Formula & Space group & System & Theory & Remark & Result \\
\hline
Ca-Y-Ag compound CaYAg$_{4}$ & Cmmm & - & DFT-r2SCAN & - & colour parameter L* 75; a* -3; b* -1; colour coordinate C* (CIELAB) 3 \\
francium protactinium fluoride (Fr$_{2}$PaF$_{6}$) & P-3m1 & - & DFT-r2SCAN & - & hole eff. mass (c direction) 20 m₀ \\
K2BaSbF & P4/mmm & 121Sb Mössbauer spectrum & r²SCAN+rVV10 & - & Sb IS vs. InSb 1.32 mm/s; antimony nuclear quadrupole coupling e²Qq -1.76 mm/s; EFG V$_{zz}$ (Sb) 4.02 ×10²¹ V/m²; EFG asymmetry parameter η at the Sb site 0.00 \\
Ba5RhBr5 & C2/m & - & r²SCAN+rVV10 & - & energy above the hull (EAH) 44 meV atom⁻¹; E$_{coh}$ 3.98 eV atom⁻¹; mass density 4.46 g/cc \\
SrMg2Cu & Cmcm & - & DFT-r2SCAN & - & resistivity × MFP, worst axis 23.7 ×10⁻¹⁶ Ω m² \\
Hf5In2 & C2/m & - & DFT-r2SCAN & - & resistivity × MFP, worst axis 26.0 ×10⁻¹⁶ Ω m² \\
Sr-Rh-Au compound Sr$_{6}$Rh$_{2}$Au & P-31m & - & DFT-r2SCAN & - & resistivity × MFP, worst axis 38.6 ×10⁻¹⁶ Ω m² \\
sodium platinum oxide (Na$_{4}$Pt$_{3}$O$_{8}$) & R-3m & - & DFT-r2SCAN & - & Pt 5d PDOS per atom integrated over occupied states 7.7; mean energy of the filled platinum 5d states measured from the valence band edge -3.98 eV; O 2p PDOS per atom integrated over occupied states 5.0; mean energy of the filled oxygen 2p states measured from the valence band edge -3.76 eV \\
SrNb3S6 & P63/mcm & - & DFT-r2SCAN & metallic, and in good metals electrons carry most of the heat & Pugh's ratio B/G 1.68; longitudinal sound velocity 5.32 km s⁻¹; transverse acoustic velocity 3.07 km s⁻¹; average elastic wave velocity v$_{m}$ 3.40 km s⁻¹; Debye temperature T$_{D}$ 360 K; minimum phonon thermal conductivity 0.80 W/m-K \\
PuH$_{2}$Cl$_{8}$ & P-1 & - & r²SCAN+rVV10 & - & electron effective mass m$_{n}$* (density of states) 8.0 m₀; effective density of states at the conduction band edge at 300 K 5.6e+20 cm^-3; separation between the lowest conduction band and the next one of the same spin 0.00 eV; ΔE from CBM to opposite-spin CBM 0.95 eV; m$_{h}$* 4.8 m₀; hole DOS effective mass 3.1 m₀ \\
Ca-In-Ga compound CaInGa$_{2}$ & P4/mmm & - & DFT-r2SCAN & - & unscreened free-electron (Drude) plasma energy 7.68 eV; lowest principal unscreened plasma frequency 7.59 eV; energy of the lowest-lying plasmon 12.63 eV; Q$_{LSP}$ (−ε′/ε″) at 633 nm 1.6; solar-weighted absorptance of an optically thick sample 17 %; VLT (10 nm film) 20 % \\
palladium bismuth antimonide (Pd$_{15}$Bi$_{4}$Sb) & P4/mmm & - & DFT-r2SCAN & - & Sb 5s PDOS per atom integrated over occupied states 1.6; centre of gravity of the occupied Sb 5s states with respect to the Fermi energy -10.19 eV; Sb 5p PDOS per atom integrated over occupied states 3.1; centre of gravity of the occupied Sb 5p states with respect to the Fermi energy -5.03 eV \\
cesium potassium cobalt bromide (CsKCoBr$_{4}$) & P2$_{1}$/m & - & r²SCAN+U+rVV10 & - & hole effective mass along [010] 2.3 m₀; m*$_{h}$,a 4.7 m₀; effective hole mass along the ab-plane normal 19 m₀ \\
SrMnAsO$_{6}$ & P312 & - & r²SCAN+U & - & elastic stiffness C11 228 GPa; elastic stiffness C12 129 GPa; elastic stiffness C13 60.8 GPa; elastic stiffness C33 139 GPa; elastic stiffness C44 44.1 GPa; elastic stiffness C15 24.7 GPa \\
La$_{4}$SbSe$_{2}$S & Imma & - & r²SCAN+rVV10 & - & shortest La–S distance 3.01 angstrom; shortest La–Se distance 3.02 angstrom; shortest La–Sb distance 3.14 angstrom \\
manganese tin sulfide (MnSn$_{2}$S$_{4}$) & Cmmm & - & r²SCAN + spin-orbit coupling & - & magnetic anisotropy energy density 0.21 MJ/m³; E$_{MCA}$ 0.21 meV per magnetic atom \\
RbLi2PuBr6 & R3 & - & r²SCAN+rVV10 & - & energy above the hull (EAH) 56 meV atom⁻¹; E$_{coh}$ 3.50 eV atom⁻¹; mass density 4.61 g/cc; formation enthalpy with spin-orbit coupling -1.823 eV atom⁻¹ \\
Sr-La-Zn compound Sr$_{2}$LaZn$_{2}$ & P4/mbm & - & DFT-r2SCAN & - & colour parameter L* 83; a* -1; b* 10; colour coordinate C* (CIELAB) 10 \\
Hf-Mn-Co compound HfMn$_{6}$Co$_{6}$ & Immm & - & DFT-r2SCAN & - & magnetisation μ$_{0M}$ 2.06 T; electron spin polarisation at ε$_{F}$ -49 % \\
Sr2CaBiO6 & C2/m & - & DFT-r2SCAN & - & density of states at the Fermi level with spin-orbit coupling 0.57 per eV per atom \\
PbNi2F9 & C2 & - & r²SCAN+U & - & average Bader volume of Pb 13.9 Å3; average Bader volume of Ni 7.8 Å3; average Bader volume of F 13.5 Å3 \\
manganese chromium oxide (Mn$_{3}$CrO$_{8}$) & R-3m & - & r²SCAN+U+rVV10 & - & average volume per atom 10.5 Å³/atom \\
barium gallium tin silicide (Ba$_{3}$Ga$_{2}$SnSi) & Imm2 & - & DFT-r2SCAN & - & Sn 5s PDOS per atom integrated over occupied states 1.5; centre of gravity of the occupied Sn 5s states with respect to the Fermi energy -7.08 eV; Sn 5p PDOS per atom integrated over occupied states 3.6; centre of gravity of the occupied Sn 5p states with respect to the Fermi energy -1.75 eV; Si 3p PDOS per atom integrated over occupied states 3.6; centre of gravity of the occupied Si 3p states with respect to the Fermi energy -1.74 eV \\
Mg-Ir-Al compound Mg$_{2}$IrAl$_{3}$ & P6$_{3}$/mmc & - & DFT-r2SCAN & metallic, and in good metals electrons carry most of the heat & electronic thermal conductivity from the Wiedemann–Franz law at 300 K 29 W/m-K; Pugh's ratio B/G 1.78; longitudinal sound velocity 5.94 km s⁻¹; transverse acoustic velocity 3.36 km s⁻¹; average elastic wave velocity v$_{m}$ 3.74 km s⁻¹; Debye temperature T$_{D}$ 436 K; minimum phonon thermal conductivity 1.1 W/m-K \\